an unsupported (-111) nanosheet comprising 6 cationic layers of m-Hf0.5Zr0.5O2 (P21/c) (Hf and Zr in alternate planes, bare, doped with 1 La for Hf and 1 F for O per 44 Å² cell, dopants in the outermost cation layer) was studied in one-shot HSE06 on r²SCAN+rVV10 orbitals and geometries (remark: not checked against measurements; the k-mesh can miss a band edge), where its ionisation energy (face near the dopants) equals 6.66 eV, its ionisation energy (far face) equals 7.58 eV, its electron affinity (face near the dopants) equals 1.53 eV, its electron affinity (far face) equals 2.45 eV and its calculated band gap (counting any surface states) equals 5.14 eV.

a polar o-phase (Pca21) HfO2 (001) film with 6 layers of metal ions and vacuum on both sides (c as the polar axis, each termination takes up 3 H2O per cell of area 26 Å², terminations named for their as-cleaved polarity) was studied in one-shot HSE06 on r²SCAN+rVV10 orbitals and geometries (remark: not checked against measurements; the film left that phase as it relaxed, and what it became depends on the search; some molecules are loosely bound and turn easily; sensitive to the arrangement of H; the k-mesh can miss a band edge), where its ionisation energy (polarization's negative face) equals 5.65 eV, its electron affinity (polarization's positive face) equals 1.62 eV, its electron affinity (polarization's negative face) equals 0.74 eV and its calculated band gap (counting any surface states) equals 4.91 eV.

Within one-shot HSE06 on r²SCAN+rVV10 orbitals and geometries, a freestanding (101)-oriented tetragonal Hf0.5Zr0.5O2 (P42/nmc) thin film with a thickness of 8 cation layers (orientation referred to a 3.6 Å × 3.6 Å × 5.2 Å cell, cation planes alternately Hf and Zr, 4 surface O per 45 Å² on each face replaced with 2 F apiece) (remark: this method missed its lab check; it may have no barrier to the lower form; only metastable; the k-mesh can miss a band edge) is found to have an ionisation energy (from the bulk band edge, face with the higher vacuum level) of 9.03 eV and an ionisation energy (from the bulk band edge, face with the lower vacuum level) of 8.93 eV.

Within r²SCAN+rVV10, a polar o-phase (Pca21) ZrO2 (111) film with 6 layers of metal ions and vacuum on both sides (P along c, 1 × (+OH⁻ positive face, +H⁺ negative face), 2 Gd-for-Zr substitution and 1 V_O per 46 Å² surface cell, dopants in the inner middle layers) (remark: not checked against measurements; the doped film is only metastable; sensitive to the arrangement of H; the k-mesh can miss a band edge; 4f levels left out) is found to have an ionisation energy (polarization's positive face) of 6.53 eV, an ionisation energy (polarization's negative face) of 5.54 eV, an electron affinity (polarization's positive face) of 2.83 eV, an electron affinity (polarization's negative face) of 1.83 eV and a calculated band gap (counting any surface states) of 3.70 eV.

a polar o-phase (Pca21) Hf0.5Zr0.5O2 (100) film with 6 layers of metal ions and vacuum on both sides (polar axis c, Hf and Zr in alternate planes, 1×2 cell, bare, doped with 1 Ce for Hf per 51 Å² cell, dopants in the second cation layer at the face with the lower vacuum level before doping) was studied in r²SCAN+rVV10 (remark: not checked against measurements; the k-mesh can miss a band edge), where its ionisation energy (face with the higher vacuum level before doping) equals 7.58 eV, its ionisation energy (face with the lower vacuum level before doping) equals 7.33 eV, its electron affinity (face with the higher vacuum level before doping) equals 5.77 eV, its electron affinity (face with the lower vacuum level before doping) equals 5.52 eV and its calculated band gap (counting any surface states) equals 1.81 eV.

a free-standing (0001) film of 6 cation layers cut from hexagonal (P-3m1) La2O3 (indexed on a 3.9 × 3.9 × 6.1 Å cell, 2×2 cell, bare, doped with 1 Sc for La per 53 Å² cell, dopants in the second cation layer) was studied in one-shot HSE06 on r²SCAN+rVV10 orbitals and geometries (remark: not checked against measurements; the k-mesh can miss a band edge), where its ionisation energy (face near the dopants) equals 6.08 eV, its ionisation energy (far face) equals 5.94 eV, its electron affinity (face near the dopants) equals 1.06 eV, its electron affinity (far face) equals 0.92 eV and its calculated band gap (counting any surface states) equals 5.01 eV.

Within one-shot HSE06 on r²SCAN+rVV10 orbitals and geometries, a free-standing (010)-cut slab of Pbca TiO2 (brookite) containing 6 layers of metal atoms (planes indexed using lattice constants 9.2, 5.4, 5.1 Å, after adsorption of 5 H2O on each face of the 47 Å² cell) (remark: not checked against measurements; some molecules are loosely bound and turn easily; sensitive to the arrangement of H; the k-mesh can miss a band edge) is found to have an ionisation energy (mean of both faces) of 7.86 eV.

a polar o-phase (Pca21) ZrO2 (100) film with 6 layers of metal ions and vacuum on both sides (polar axis c, 1×2 cell, bare, 2 Dy for Zr and 1 O vacancy per 51 Å² cell, dopants in the middle layers) was studied in r²SCAN+rVV10 (remark: not checked against measurements; the doped film is only metastable; the k-mesh can miss a band edge; 4f levels left out), where its ionisation energy (face with the higher vacuum level) equals 7.58 eV, its ionisation energy (face with the lower vacuum level) equals 7.26 eV, its electron affinity (face with the higher vacuum level) equals 3.86 eV, its electron affinity (face with the lower vacuum level) equals 3.55 eV and its calculated band gap (counting any surface states) equals 3.72 eV.

a freestanding (101)-oriented tetragonal ZrO2 (P42/nmc) thin film with a thickness of 6 cation layers (Al substituting Zr (1) and F substituting O (1) per 45 Å² surface cell, in the first cation layer, bare, hkl referred to 3.6 × 3.6 × 5.2 Å) was studied in one-shot HSE06 on r²SCAN+rVV10 orbitals and geometries (remark: not checked against measurements; the k-mesh can miss a band edge), where its ionisation energy (face near the dopants) equals 7.99 eV, its ionisation energy (far face) equals 7.89 eV, its electron affinity (face near the dopants) equals 2.51 eV, its electron affinity (far face) equals 2.40 eV and its calculated band gap (counting any surface states) equals 5.48 eV.

a polar o-phase (Pca21) ZrO2 (100) film with 6 layers of metal ions and vacuum on both sides (polar axis c, 1×2 cell, bare, doped with 1 Ta for Zr and 1 N for O per 51 Å² cell, dopants in the middle layers) was studied in r²SCAN+rVV10 (remark: not checked against measurements; the doped film is only metastable; the k-mesh can miss a band edge), where its ionisation energy (mean of both faces) equals 7.55 eV, its electron affinity (mean of both faces) equals 3.64 eV and its calculated band gap (counting any surface states) equals 3.91 eV.

Within r²SCAN+rVV10, a polar o-phase (Pca21) ZrO2 (001) film with 6 layers of metal ions and vacuum on both sides (polarization along c, 1×2 surface cell, positive and negative polar surfaces bearing 2 OH⁻ and 2 H⁺ respectively, Mg-doped (1 on Zr sites, with 1 O vacancy, per 53 Å² cell), dopants in the surface cation layer on the positive side) (remark: not checked against measurements; the doped film is only metastable; includes a lasting rearrangement of the host; sensitive to the arrangement of H; the k-mesh can miss a band edge) is found to have an ionisation energy (polarization's positive face) of 6.15 eV, an ionisation energy (polarization's negative face) of 5.47 eV, an electron affinity (polarization's positive face) of 2.61 eV, an electron affinity (polarization's negative face) of 1.92 eV and a calculated band gap (counting any surface states) of 3.55 eV.

a free-standing (-111) film of 6 cation layers cut from monoclinic (P21/c) Hf0.5Zr0.5O2 (Hf and Zr in alternate planes, bare, doped with 2 Lu for Hf and 1 O vacancy per 44 Å² cell, dopants in the second cation layer) was studied in one-shot HSE06 on r²SCAN+rVV10 orbitals and geometries (remark: not checked against measurements; includes a move of the O vacancy to the surface; the k-mesh can miss a band edge; 4f levels left out), where its ionisation energy (face near the dopants) equals 6.81 eV, its ionisation energy (far face) equals 7.57 eV, its electron affinity (face near the dopants) equals 1.71 eV, its electron affinity (far face) equals 2.47 eV and its calculated band gap (counting any surface states) equals 5.10 eV.

a free-standing (0001) film of 4 cation layers cut from hexagonal (P-3m1) La2O3 (indexed on a 3.9 × 3.9 × 6.1 Å cell, 2×2 cell, with 1 × (O replaced by 2 F) on each face per 53 Å² cell) was studied in r²SCAN+rVV10 (remark: not checked against measurements; it may have no barrier to the lower form; only metastable; the k-mesh can miss a band edge), where its ionisation energy (face with the higher vacuum level) equals 5.74 eV, its ionisation energy (face with the lower vacuum level) equals 5.67 eV, its electron affinity (face with the higher vacuum level) equals 1.65 eV, its electron affinity (face with the lower vacuum level) equals 1.58 eV and its calculated band gap (counting any surface states) equals 4.09 eV.

a freestanding (101)-oriented tetragonal Hf0.5Zr0.5O2 (P42/nmc) thin film with a thickness of 6 cation layers (Miller indices referred to a 3.6 × 3.6 × 5.2 Å cell, Hf and Zr alternating plane by plane, unpassivated, 2 In on Hf sites and 1 O vacancy per 45 Å² surface cell, dopants in the central layers) was studied in r²SCAN+rVV10 (remark: not checked against measurements; the doped film is only metastable; the k-mesh can miss a band edge), where its ionisation energy (face with the higher vacuum level) equals 7.15 eV, its ionisation energy (face with the lower vacuum level) equals 6.80 eV, its electron affinity (face with the higher vacuum level) equals 3.21 eV, its electron affinity (face with the lower vacuum level) equals 2.86 eV and its calculated band gap (counting any surface states) equals 3.93 eV.

Within r²SCAN+rVV10, an unsupported (111) nanosheet comprising 6 cationic layers of m-HfO2 (P21/c) (bare, 1 Al_Hf + 1 H_i per 49 Å² cell, dopants in the second cation layer) (remark: not checked against measurements; the k-mesh can miss a band edge) is found to have an ionisation energy (face near the dopants) of 7.16 eV, an ionisation energy (far face) of 7.18 eV, an electron affinity (face near the dopants) of 2.56 eV, an electron affinity (far face) of 2.57 eV and a calculated band gap (counting any surface states) of 4.60 eV.

a substrate-free film of 6 cation layers cut parallel to (10-10) from a wurtzite-type ZnO crystal (P63mc) (2x1 cell, bare film, Be-doped at 1 Zn sites, cell area 34 Å², dopants at the surface cation sites) was studied in one-shot HSE06 on r²SCAN+rVV10 orbitals and geometries (remark: not checked against measurements; the k-mesh can miss a band edge), where its ionisation energy (face near the dopants) equals 6.88 eV, its ionisation energy (far face) equals 7.01 eV, its electron affinity (face near the dopants) equals 4.41 eV, its electron affinity (far face) equals 4.53 eV and its calculated band gap (counting any surface states) equals 2.47 eV.

Within one-shot HSE06 on r²SCAN+rVV10 orbitals and geometries, a free-standing (101) film of 6 cation layers cut from tetragonal (P42/nmc) Hf0.5Zr0.5O2 (indexed on a 3.6 × 3.6 × 5.2 Å cell, Hf and Zr in alternate planes, bare, doped with 1 Ta for Hf and 1 N for O per 45 Å² cell, dopants in the middle layers) (remark: not checked against measurements; the doped film is only metastable; the k-mesh can miss a band edge) is found to have an ionisation energy (mean of both faces) of 7.84 eV, an electron affinity (mean of both faces) of 2.46 eV and a calculated band gap (counting any surface states) of 5.37 eV.

Within HSE06 on r²SCAN+rVV10 geometries, free-standing Al2O3(001) (θ parent phase, C2/m, thickness of 4 cation layers) (indices defined for lattice constants 11.8, 2.9, 5.6 Å, nothing adsorbed) (remark: not checked against measurements; it may have no barrier to the lower form; only metastable; the k-mesh can miss a band edge) is found to have an ionisation energy (face with the higher vacuum level) of 9.47 eV, an ionisation energy (face with the lower vacuum level) of 7.04 eV, an electron affinity (face with the higher vacuum level) of 5.47 eV, an electron affinity (face with the lower vacuum level) of 3.05 eV and a calculated band gap (counting any surface states) of 3.99 eV.

Within one-shot HSE06 on r²SCAN+rVV10 orbitals and geometries, a substrate-free film of 8 cation planes cut parallel to (100) from a halite-type AlN crystal (Fm-3m) (cell: 2×2, cell area: 32 Å², H2O uptake: 2 per face per cell) (remark: not checked against measurements; it may have no barrier to the lower form; sensitive to the arrangement of H; only metastable; the k-mesh can miss a band edge) is found to have an ionisation energy (mean of both faces) of 2.06 eV, an electron affinity (mean of both faces) of 0.75 eV and a calculated band gap (counting any surface states) of 1.31 eV.